Calculated properties

| Formula | Symmetry | Method | Result |
|---|---|---|---|
| TiIn2MnO6 | R3 | HSE06 | max. abs. magnetic moment per Mn atom (within atomic spheres) 4.15 μB |
| AgLi | I41/amd | r2SCAN | absorption cross section per unit volume of a small sphere in water from 400 to 700 nm 28 μm²/μm³; absorption cross section per unit volume of a small sphere in water from 700 to 1350 nm 2.4 μm²/μm³ |
| Na4Mn2(P2O7)F6 | P2/c | r²SCAN+U | elastic constant C11 96.9 GPa; elastic constant C12 31.4 GPa; elastic constant C13 43.5 GPa; elastic constant C22 72.8 GPa; elastic constant C23 41.8 GPa; elastic constant C33 103 GPa |
| Zn2MgCaO4 | I-42m | r2SCAN | occupation n_3d per Zn atom 10; mean energy of the filled zinc 3d states measured from the valence band edge -4.39 eV; occupation n_2p per O atom 5.4; mean energy of the filled oxygen 2p states measured from the valence band edge -1.85 eV |
| PdYSb | P63mc | r2SCAN | absorption cross section per unit volume of a small sphere in water from 400 to 700 nm 9.5 μm²/μm³; absorption cross section per unit volume of a small sphere in water from 700 to 1350 nm 2.9 μm²/μm³ |
| Ba4N2IBr | R-3m | HSE06 | theoretical minimum direct energy gap 1.92 eV; theoretical SOC-corrected band gap 1.91 eV; theoretical direct band gap with SOC 1.91 eV |
| CoNiHgF6 | P-31c | r²SCAN+U | average Hg Bader charge 1.39 e; average Ni Bader charge 1.50 e; average Co Bader charge 1.55 e; average F Bader charge -0.74 e |
| Ga10NiCe2 | I4/mmm | r2SCAN | electric field gradient (EFG) V_zz at nickel nuclei -1.76 ×10²¹ V/m²; Ni-site field-gradient asymmetry parameter 0.47; absolute value of eQV_zz/h at the nickel nucleus 6.88 MHz; highest zero-field quadrupole resonance frequency of the Ni nuclei 3.57 MHz |
| Pt7Y3Ge2 | Cmmm | r2SCAN | hyperbolic bandwidth 0.00 eV; absorptive part ε_2 of the interband dielectric function averaged from 800 to 2500 nm 34 |
| PdIr2Ni | R-3m | r2SCAN | L* (CIELAB colour) 89; CIELAB a* 2; yellowness (b*) 3; chroma in the CIE L*a*b* colour space 4 |
| MnNiAc2O6 | C2/m | HSE06 | theoretical minimum direct energy gap 3.31 eV; theoretical SOC-corrected band gap 2.37 eV |
| Ag5Mg7Ba | Imm2 | r2SCAN | occupation n_5p per Ba atom 6.0; barium 5p band centre (filled states only, Fermi level at zero) -13.71 eV; occupation n_4d per Ag atom 9.9; silver 4d band centre (filled states only, Fermi level at zero) -5.09 eV |